cubic TiC (space group Fm-3m, No. 225), random distribution of Cl on the C sublattice, defect-to-lattice-site ratio 2.9:100, corresponding to 6% of the carbon positions / DFT-PBEsol / ρ: 4.98 g/cc / ΔV/V0 vs. the defect-free crystal with equal site count (uncertainty ≥ 0.5 percentage points): 3.0 %
(0001) face of beta-Si3N4 carrying 6.0 NH2 sites and 6.0 NH sites per nm², band of the O-C stretch of CH3 bonded to O (one mode per cell) at the reacting site after the step N-H* + Hf(MeCp)2Me(OMe) → N-Hf(MeCp)2(OMe)* + CH4, simulation cell of 1.5 nm² / r2SCAN+rVV10 (remark: not checked against measurements; the product may have lower forms) / IR intensity per cell with the field normal to the surface: 1.4 km/mol
Pca2₁ HfO2 with 3.12% V on cation sites and 1.56% N on anion sites, 0 GPa, one Hf31VO63N quasirandom supercell, spatially uniform +P to −P switching, cross-plane oxygen motion through Pbcm / DFT-PBEsol (remark: not checked against measurements) / barrier height for polarization switching: 161.6 meV per formula unit / reaction energy of polarization switching, E_final − E_initial, without dopant rearrangement: 0.1 meV per formula unit / spontaneous polarization Ps (half the switched charge along c): 69.4 μC cm⁻²
InP (space group F-43m), under a constant hydrostatic pressure of 4 GPa, in tension along [100], other stresses relaxed, stress and strain counted from the hydrostatic state / DFT (r2SCAN) / d(In–P) of the most stretched bond at tensile strain ε = 12.5%: 2.556 Å / d(In–P) of the most stretched bond at tensile strain ε = 15%: 2.569 Å / d(In–P) of the most stretched bond at tensile strain ε = 17.5%: 2.583 Å / d(In–P) of the most stretched bond at tensile strain ε = 20%: 2.599 Å / d(In–P) of the most stretched bond at tensile strain ε = 22.5%: 2.616 Å / d(In–P) of the most stretched bond at tensile strain ε = 25%: 2.634 Å
gas-phase reaction Ni(acac)2 + HF → NiF(acac) + Hacac, acac: acetylacetonato / PBE0-D3(BJ) (remark: a ground state's spin is unsure) / imaginary frequency of the transition state (absolute value): 114 cm-1 / r‡(F···H), breaking: 1.000 Å / r‡(Ni···O), breaking: 2.326 Å / r‡(O···H), forming: 1.419 Å / r‡(Ni···F), forming: 2.090 Å
ScAl7N8 (space group Cm), Ru on Sc's site, an ordered alloy, with the pure elements as reservoirs / r2SCAN with HSE06 band edges (remark: not checked against measurements) / ΔHf (EF = E_VBM + Eg/2): 6.07 eV / equilibrium charge state for a mid-gap Fermi level: 1 e
reduced-density amorphous InGaZnO4 (ρ = 4.75 g cm⁻³), Ga atom (bonded to 4 O at 1.81 to 1.91 Å) (the higher in coupling of 2 such), defect-free quenched configuration #1 / r2SCAN with semicore states (remark: such values missed their lab check; a learned potential made the glass) / ⁷¹Ga quadrupole coupling C_Q (eQV_zz/h): -19.1 MHz
ferroelectric ZrO2 (space group Pca2_1) doped with yttrium at 12.5% of the cation sites in clusters of neighboring atoms and compensated by vacancies at 3.12% of the oxygen sites, Pbcm-mediated uniform switching, O displaced through the metal planes, Zr28Y4O62 supercell, no external stress / DFT (r2SCAN) (remark: the same calculation in r2SCAN+rVV10 missed its lab check; the polar phase is strongly distorted; real films switch at far lower fields) / intrinsic coercive field from max. dE/dP along the path, forward switching: 18.6 MV/cm / Ec,int from the path's maximum slope, backward direction: 30.2 MV/cm
4-layer WSe2 with AbA BcB AbA BaB stacking, stacking listed bottom to top, anions in uppercase / HSE06 on r2SCAN+rVV10 geometries (remark: not checked against measurements) / valence band edge Ev at the zone centre relative to the vacuum above the top surface: -5.241 eV / contribution of layer 1 from the bottom to the valence band maximum: 12 % / contribution of layer 2 from the bottom to the valence band maximum: 45 % / contribution of layer 3 from the bottom to the valence band maximum: 36 % / contribution of layer 4 from the bottom to the valence band maximum: 8 % / conduction band minimum at 0.53 of the way along Γ–K relative to the top vacuum level: -3.569 eV
HfO2(-111) (monoclinic, clean surface), C atom (bonded to 3 H and In; C-In 2.16 Å) of intact adsorbed InMe3, at a coverage of 0.76/nm² / PBEsol ΔSCF on r2SCAN+rVV10 geometries (remark: not checked against measurements) / C 1s core-electron binding energy shift (ΔCEBE) from C attached to 3 H and one In in gaseous Me3In: -0.78 eV
c-Si, Zn-B pair (Zn(Si)–B(Si)), charge -1, atom: Si with 1 Zn at 2.33 Å and 3 Si at 2.33 to 2.36 Å, 2.3 Å from the defect / PBEsol ΔSCF on r2SCAN geometries (remark: such values missed their lab check; one k-point can split like atoms by about 0.3 eV; the frozen core may make Si's shifts 10 to 20% too large) / EB(Si 2p) − EB(Si 2p, perfect crystal): -0.87 eV
a-Ga-Zn-O (cation ratio Ga:Zn = 1:1), O atom (bonded to 1 Ga and 2 Zn; 3.28 Å from the defect) at an O vacancy (charge +2; the missing O was bonded to 1 Ga and 3 Zn; nearest metals Ga at 2.5 Å, Zn at 2.6 Å, Zn at 2.7 Å, Zn at 2.8 Å and Ga at 3.6 Å) / HSE06 on r2SCAN geometries (remark: such values missed their lab check; a learned potential made the glass; includes a lasting rearrangement of the glass) / ¹⁷O quadrupolar coupling constant C_Q: 5.69 MHz
RuAl (CsCl prototype), Σ3 (111)[1-10] symmetric tilt grain boundary, Si on Al site, Al-site substitution at the loosest site, GB area per solute 0.62 nm² / DFT (r2SCAN) (remark: not checked against measurements) / segregation energy relative to a substitutional site in bulk RuAl (negative = favorable segregation): 0.94 eV
the aqueous cleavage of the B-O bond of B(OH)F-OSi(OH)3 (a cluster model of borosilicate glass) by HF2⁻, 3 further explicit waters, etchant at 1 mol/L, associative path / ωB97M-V/SMD//B3LYP-D4 (remark: this method missed its lab check) / Gibbs free energy barrier at 25 °C (largest rise from the reactants or any preceding minimum): 54.2 kJ mol⁻¹ / log10 of the pseudo-first-order Eyring rate constant per bond in s⁻¹ at 25 °C and 1 mol/L etchant: 3.3 / log_10 of the second-order transition-state theory rate constant per bond in M⁻¹ s⁻¹ (25 °C, dilute limit): 7.7
reaction Ta(N(CH3)2)3(NH)* → Ta(N(CH3)2)2(NH)* + N(CH3)2* on N-terminated ε-TaN(10-11) / r2SCAN+rVV10//rev-vdW-DF2 (remark: this method puts whole depositions too far uphill) / energy change of the surface reaction, each species adsorbed on its own: -0.94 eV
regular Ga-O bond near the interface of amorphous SiO2 on β-Ga2O3(-201), 0.0 Å into the β-Ga2O3 from interface 1, total charge 0, reaction: Ga-O + H2 → Ga-H + H-O / RPBE (remark: one path at one site in one model; the bonds that change differ from those named; not checked against measurements) / energy of the initial state with respect to the neutral site plus free H2: 1.19 eV / relative energy of the transition state (zero: separated neutral site and H2 gas molecule): 1.25 eV / formation energy of the final state from the neutral site and gas-phase H2: 0.25 eV
hexagonal NbSi2 (space group P6222, No. 180), random distribution of Si on the Nb sublattice, 17% of Nb sites, equivalent to 5.8 per 100 total lattice sites, no thermal vibrations, isotropic average / PBEsol + Kubo-Greenwood (remark: not checked against measurements; many defects may have changed form on relaxing) / residual electrical resistivity: 188 micro-ohm cm / residual resistivity per unit defect concentration: 32 μΩ cm per % of sites
gas-phase reaction CHICO → CHI + CO / CCSD(T)//PBE0-D3(BJ) (remark: not checked against measurements; a ground state's spin is unsure) / enthalpy change for the reaction at 298 K: 260.5 kJ mol⁻¹
BCl3/TiN(111) (Ti-terminated, clean), coverage 1.08 per nm², reacted: split into BCl (on Ti) and 2 × Cl (on Ti), 2 B-Cl bonds opened / rev-vdW-DF2 (remark: the same calculation in r2SCAN+rVV10 missed its lab check; other products may be lower) / energy change on reactive adsorption of the gas-phase molecule (negative if exothermic): -6.32 eV
C5H4C2H5 adsorbate layer on the ruthenium (10-15) surface, A = 1.35 nm² / rev-vdW-DF2 (remark: not checked against measurements; a forced packing, past saturation) / integral formation energy per adsorbate at 3.7 nm⁻², CH4(g)/H2(g) references: 5.38 eV / integral formation energy per adsorbate at 4.4 nm⁻², CH4(g)/H2(g) references: 5.94 eV
the aqueous cleavage of the Si-N bond of Si(NH2)2F-NHSiH3 (a cluster model of silicon nitride) by acid hydrolysis with H3O⁺, 1 further explicit water, etchant at 1 mol/L, associative path / DLPNO-CCSD(T)/CBS//B3LYP-D4 plus ωB97M-V/SMD solvation (remark: this method missed its lab check; with so few waters the separated reactants lie too high, so the etchant seems too reactive) / Gibbs free energy of association of the separated reactants into the reactant complex at 25 °C: -22.7 kJ mol⁻¹ / first transition-state free energy referenced to the reactants at infinite separation (silicon–oxygen bond formation, 25 °C): -18.6 kJ mol⁻¹ / ΔG(INT1, adduct) at 25 °C relative to separated reactants: -38.5 kJ mol⁻¹ / ΔG(separated reactants → TS2) at 25 °C with 2 H transfers in TS2: -7.5 kJ mol⁻¹ / ΔG of the second intermediate vs. separated reactants (adduct, 25 °C): -101.2 kJ mol⁻¹ / G_rel of TS3 (Si–O formation + H transfer, 25 °C, zero at isolated reactants): -18.0 kJ mol⁻¹
Ca-Nb codoped zincblende GaN with 4.17% and 2.08% of the cations replaced, respectively, zero external stress, random alloy modelled by one Ga45Ca2NbN48 SQS / DFT (r2SCAN) (remark: not checked against measurements) / unit-cell parameter a: 4.538 Å
sinoite (Si2N2O), Cu-for-Si substitution (Cu(Si)), global-minimum configuration found for each charge state / DFT (r2SCAN) (remark: not checked against measurements) / (2-/3-) CTL above the VBM: 4.82 eV / pressure derivative of the (-2/-3) level position above the valence-band maximum: 27 meV/GPa / linear pressure coefficient of E_CBM − ε(-2/-3): 39 meV/GPa
dissociative (e,2e) reaction of gas-phase FCO leading to neutral CF and the O⁺ ion / PBE0-D3(BJ)//ωB97X-D3(BJ) (remark: not checked against measurements) / thermochemical threshold Eth(0 K): 20.81 eV